Computed values

Task: estimate the r2SCAN result for an In atom (bonded to 7 O; 3.72 Å from the defect) at an O vacancy (charge 0; the missing O was bonded to 3 In; nearest metals In at 1.8 Å, In at 1.8 Å, In at 2.5 Å, In at 3.4 Å and In at 3.7 Å) in amorphous In2O3 (remark: such values missed their lab check, which had only other elements; a learned potential made the glass).
Answer: quadrupole coupling C_Q of ¹¹⁵In -86 MHz and field-gradient asymmetry η 0.56

Q: What does LAK on r2SCAN geometries give for an In atom (bonded to 5 O; 3.89 Å from the defect) at an O vacancy (charge +2; the missing O was bonded to 1 In, 1 Ga and 2 Zn; nearest metals Zn at 1.9 Å, Ga at 2.0 Å, In at 2.0 Å, Zn at 2.7 Å and Zn at 3.7 Å) in a-In–Ga–Zn–O with cation ratio In:Ga:Zn = 2:1:1 (remark: such values missed their lab check, which had only other elements; a learned potential made the glass; includes a lasting rearrangement of the glass)?
A: The quadrupole coupling C_Q of ¹¹⁵In is -266 MHz.

Task: estimate the RPBE ΔSCF on r2SCAN+rVV10 geometries result for a C atom (bonded to 3 H and S) of intact adsorbed MeSO3H on clean Ru(0001) surface (coverage 0.99 per nm²) (remark: not checked against measurements; at best metastable, as a reacted form is lower; the hole is probably overscreened in this small cell; a charge-transfer final state, so the main line may lie higher).
Answer: core-level C 1s binding-energy shift (relative to C bonded to 3 H and S in gaseous MeSO3H, after adding the adsorbate-free surface's work function) -0.30 eV

Task: estimate the transition-state theory on ωB97M-V//PBE0-D3(BJ) result for the gas-phase reaction Ru(MeCp)(dmpd) + H2 → Ru(MeCp)H + Hdmpd (dmpd: 2,4-dimethylpentadienyl) (remark: not checked against measurements; the saddle lies below the separated products; unsure, as CCSD(T) disagrees; oxidative addition wasn't searched).
Answer: log10 of the rate per molecule in s⁻¹ under 100 Pa of the co-reactant (200 °C) -17.2, log10 of the rate per molecule in s⁻¹ under 100 Pa of the co-reactant (300 °C) -13.6 and log10 of the rate per molecule in s⁻¹ under 100 Pa of the co-reactant (400 °C) -11.0

Q: What does PBEsol give for wurtzite AlN with Gd on 33.3% of the cation sites ((0001) film at +1% biaxial strain, one quasi-random Al32Gd16N48 cell) (remark: not checked against measurements)?
A: The lattice constant a is 3.388 Å and the lattice constant c is 5.165 Å.

Task: estimate the HSE06 result for Al on Si's site next to a vacancy of Si in diamond cubic Si (Fd-3m) (net spin 0 μB at charge +1 and 1 μB at charge 0) (remark: such values missed their lab check).
Answer: relaxation energy (charge +1, from the geometry of charge 0) 0.09 eV, Huang Rhys factor (charge +1, from the geometry of charge 0) 8.8, effective phonon energy (charge +1, along the +1/0 configuration coordinate) 11 meV, relaxation energy (charge 0, from the geometry of charge +1) 0.12 eV, Huang Rhys factor (charge 0, from the geometry of charge +1) 11 and effective phonon energy (charge 0, along the +1/0 configuration coordinate) 11 meV

Q: What does ωB97M-V//PBE0-D3(BJ) give for the gas-phase reaction SiMe3(nBu) → SiHMe3 + C4H8 (C4H8: 1-butene) (remark: not checked against measurements)?
A: The reaction enthalpy at 298 K is 120.9 kJ/mol, the Gibbs energy of reaction at 298 K and 1 bar is 72 kJ/mol, the Gibbs energy of reaction at 500 K and 1 bar is 37 kJ/mol and the Gibbs energy of reaction at 700 K and 1 bar is 2 kJ/mol.

Task: estimate the r2SCAN + spin-orbit coupling result for AuCu3-type YSn$_3$ (Pm-3m) (remark: not checked against measurements).
Answer: squared Drude plasma energy 53.3 eV²

Q: What does ωB97X-D3(BJ) give for an intermediate of the gas-phase ligand exchange Ir(C2H4)2Cp + AlCl3 → Ir(C2H4)2Cl + AlCpCl2 (singlet, with both the old and the new bonds)?
A: The Al-C distance (bond that the reaction forms) is 2.03 Å and the Al-C Mayer bond order (bond that the reaction forms) is 0.93.

Q: What does rev-vdW-DF2 give for the elementary step CH$_3$F* → CH$_3$* + F* on Si-terminated MoSi$_2$(10-11) (hexagonal phase) (remark: this method missed its lab check)?
A: The activation barrier from the adsorbed reactant is 0.73 eV and the energy of the transition state relative to the gas-phase reactant is 0.49 eV.

Q: What does r2SCAN give for NbN (Fm-3m) (in shear on (001) along [110], other stresses relaxed) (remark: not checked against measurements; in r2SCAN the structure is unstable, or nearly so, even before it's strained; another distortion may set in much earlier; earlier instabilities weren't tested)?
A: The engineering shear strain at the peak stress is 43.7 %.

Q: What does HISS give for interstitial H near the interface of amorphous HfO2 on monolayer WSe2 (0.3 Å into the monolayer WSe2 from interface 1, bonded to 1 O at charge +1, bonded to 1 Hf at charge -1) (remark: one site in one model; its depth differs with its charge; the same calculation in HSE06 missed its lab check)?
A: The transition level above valence band of monolayer WSe2 (+1/-1) is 1.41 eV.

Task: estimate the RPBE result for RuAl (Pm-3m) (in tension along [110], other stresses relaxed).
Answer: true tensile stress (at 15% tensile strain) 27.7 GPa

Q: What does r2SCAN give for an N vacancy near the interface of Si3N4 on the polar faces of Al0.25Ga0.75N (5.3 Å into the amorphous Si3N4 from interface 2, the N face, (000-1), of Al0.25Ga0.75N against Si3N4, at a site bonded to 3 Si) (remark: one site in one model; includes a wider rearrangement of the stack; not converged with the cell's size; the same calculation in HSE06 missed its lab check)?
A: The effective correlation energy U (charge +2) is -0.21 eV.

Task: estimate the rev-vdW-DF2//r2SCAN+rVV10 result for the removal of one surface atom as TiO(g) on initially clean TiN(100) with 2.8 nm⁻² of N replaced, each by 2 O (0.71 nm² cell) (remark: not checked against measurements; a rebuilt layer, which a real surface needn't reach; an upper bound).
Answer: removal energy (at the easiest site found, with any ligands taken from the surface) 6.25 eV

Q: What does PBE0-D3(BJ) give for the gas-phase reaction TaCl4(NHMe) → TaHCl4 + HN=CH2 (remark: not checked against measurements; the saddle lies below the separated products)?
A: The activation enthalpy at 298 K (one step) is 189.2 kJ/mol and the activation entropy at 298 K and 1 bar (one step) is -16 J/(mol K).

Q: What does r2SCAN give for Pd segregated at the Σ5 (210)[001] symmetric tilt grain boundary in bcc Mo (substituting for Mo 1.5 Å from the boundary plane, one solute atom per 0.89 nm²) (remark: this method missed its lab check)?
A: The segregation energy from a substitutional site in bulk Mo (negative if bound) is -1.00 eV.

Q: What does rev-vdW-DF2 give for the band of the antisymmetric C-H stretch of CH3 bonded to Si (6 modes per cell) at the reacting site after the step O-H* + SiMe3(NMe2) → O-SiMe3* + HNMe2 on amorphous Al$_2$O$_3$ with a surface OH density of 7.2 nm⁻² (1.1 nm² cell) (remark: not checked against measurements; one small patch, and a learned potential made the glass; the product may have lower forms)?
A: The infrared intensity (per cell, field normal to the surface) is 24 km/mol.

Q: What does optB88-vdW//rev-vdW-DF2 give for the reaction C2H2* → 2 CH* on Pt(111) (remark: the same calculation in rev-vdW-DF2 missed its lab check; no saddle, as the path falls straight to the products)?
A: The energy of the proposed path's top above the adsorbed reactant is 0.97 eV and the energy of the proposed path's top relative to the gas-phase reactant is -1.57 eV.

Q: What does HSE06 on r2SCAN+rVV10 geometries give for an unsupported 8-cation-layer (001) slab cleaved from ferroelectric o-ZrO$_2$ (Pca21) (polar axis c, with 1 × (OH⁻ added on the positive face and H⁺ added on the negative face) per 27 Å² cell) (remark: not checked against measurements)?
A: The surface energy (mean of both faces, relative to the crystal and free H2O at 0 K) is 1.18 J/m2, the energy relative to the bulk monoclinic (P21/c) phase and free H2O at 0 K is 308.4 meV per cation and the energy of the crystal that it was cut from relative to the bulk monoclinic (P21/c) phase is 62.7 meV per cation.

Q: What does harmonic transition-state theory on r2SCAN+rVV10//rev-vdW-DF2 give for the reaction Ta((CH3)3CN)(NH)* → Ta(NH)* + (CH3)3CN* on N-terminated ε-TaN(10-11) (remark: the same calculation in rev-vdW-DF2 missed its lab check on barriers; the saddle has no imaginary mode on a rigid slab)?
A: The log10 of the forward rate constant in s⁻¹ (200 °C) is -1.8, the log10 of the forward rate constant in s⁻¹ (300 °C) is 0.6, the log10 of the forward rate constant in s⁻¹ (400 °C) is 2.3 and the log10 of the backward rate constant in s⁻¹ (300 °C, per site at unit coverages) is 0.2.

Q: What does HSE06 on r2SCAN+rVV10 geometries give for monolayer GaSe on a polar monolayer of α-In2Se3-type Ga2Se3 (1×1 on 1×1 cells, the polar layer strained to fit, the polar layer's dipole towards GaSe, which lies on its fourfold side) (remark: not checked against measurements)?
A: The valence band maximum relative to the vacuum above (at 0.28 of the way from Γ to M) is -5.238 eV, the share of the valence band maximum on layer 1 from the bottom is 100 %, the share of the valence band maximum on layer 2 from the bottom is 0.00 %, the conduction band minimum relative to the vacuum above (at Γ) is -3.526 eV, the share of the conduction band minimum on layer 1 from the bottom is 42 % and the share of the conduction band minimum on layer 2 from the bottom is 58 %.

Q: What does r2SCAN give for an O atom (neighbours Ga at 1.87 Å (which has 5 O), In at 2.06 Å (5 O), In at 2.22 Å (5 O); 2.8 Å from the defect) at an O vacancy holding two H (charge 0; as two H on metals; the missing O was bonded to 1 In and 2 Ga; nearest metals Ga at 1.6 Å, In at 2.2 Å, Ga at 2.5 Å, Zn at 2.9 Å and Ga at 3.6 Å) in a-InGaZnO$_4$ (low density, 5.53 g/cc) (remark: such values missed their lab check; a learned potential made the glass)?
A: The quadrupole coupling C_Q of ¹⁷O is 4.12 MHz and the field-gradient asymmetry η is 0.57.

Q: What does PBEsol ΔSCF on r2SCAN+rVV10 geometries give for a surface Co atom (bonded to H and 9 Co; level with the adsorbate-free surface's top heavy atom; one of 3 alike) beside reacted HBr (split into Br (on Co) and H (on Co)) on clean Co(0001) surface (coverage 1.19 per nm²) (remark: other products may be lower; about the mean of a spin-split line)?
A: The core-level Co 2p3/2 binding-energy shift (relative to the substrate's own line) is -0.16 eV.

Q: What does PBE0-D3(BJ)//ωB97X-D3(BJ) give for the reactant complex of the gas-phase reaction Si(CH3)3(NHSi(CH3)3) + Si(OH)3(Si(OH)3) → Si(CH3)3(Si(OH)3) + Si(CH3)3(NHSi(OH)3) (singlet; second reactant: a molecular model of an oxygen vacancy, which is an Si-Si bond; surface modeled: silica) (remark: not checked against measurements)?
A: The enthalpy at 298 K relative to the separated reactants is -51.4 kJ/mol.

Q: What does scalar-relativistic MP2 give for the lithium–bromine neutral-atom pair in isolation (lowest electronic state found, relative to the separate atoms) (remark: not checked against measurements)?
A: The interaction energy (0.45 Å apart) is 350.6 eV, the interaction energy (0.5 Å apart) is 262.4 eV, the interaction energy (0.6 Å apart) is 150.5 eV, the interaction energy (0.7 Å apart) is 90.97 eV, the interaction energy (0.8 Å apart) is 58.37 eV and the interaction energy (0.9 Å apart) is 39.33 eV.

Q: What does harmonic transition-state theory on r2SCAN+rVV10//rev-vdW-DF2 give for dissociation of adsorbed SiCl$_2$F$_2$ into SiClF$_2$* and Cl* on Si-terminated TaSi$_2$(10-12) (remark: the same calculation in rev-vdW-DF2 missed its lab check on barriers)?
A: The log10 of the forward rate constant in s⁻¹ (200 °C) is 4.7, the log10 of the forward rate constant in s⁻¹ (300 °C) is 6.0, the log10 of the forward rate constant in s⁻¹ (400 °C) is 6.9, the log10 of the backward rate constant in s⁻¹ (300 °C, per site at unit coverages) is -1.9 and the log10 of the reaction probability per collision from the gas (300 °C) is -7.4.

Q: What does PW6B95-D3(BJ)//ωB97X-D3(BJ) give for the gas-phase insertion WH2Cp2 + SiCl2 → WH(SiHCl2)Cp2 (remark: the same calculation in ωB97M-V missed its lab check on activation energies)?
A: The activation enthalpy at 298 K (from separated reactants, singlet path) is 17.2 kJ/mol.

Task: estimate the r2SCAN result for wz-AlN with Zr and compensating vacancies on 6.25% and 2.08% of the cation lattice sites, respectively (stress-free, one quasi-random Al44Zr3N48 cell, single domain) (remark: the same calculation in r2SCAN+rVV10 missed its lab check).
Answer: piezoelectric constant d33 8.5 pm/V, piezoelectric constant d31 -3.0 pm/V, piezoelectric constant d15 -2.4 pm/V and piezoelectric constant d33,f of a clamped film (along c) 6.47 pm/V

Task: estimate the PBE0-D3(BJ)//ωB97X-D3(BJ) result for the gas-phase dissociative electron attachment e⁻ + HfEt(NMe2)2 → Hf(NMe2)2 + C2H5⁻ (remark: not checked against measurements).
Answer: thermochemical threshold energy at 0 K 3.18 eV

Task: estimate the rev-vdW-DF2 result for HCN/C49-TiSi$_2$(021) (Si-terminated, a < c < b) (remark: this method missed its lab check).
Answer: adsorption energy (negative if bound) -1.96 eV and formation energy (against CH4(g), NH3(g) and H2(g)) 1.25 eV

Task: estimate the r2SCAN+rVV10//rev-vdW-DF2 result for an adlayer of atomic N on Si-terminated MnP-type RhSi(011) (axes b < a < c) (1.58 nm² cell) (remark: not checked against measurements; may be too high, as it was run without spin).
Answer: mean formation energy per adsorbate (0.6 per nm², against N2(g)) 0.73 eV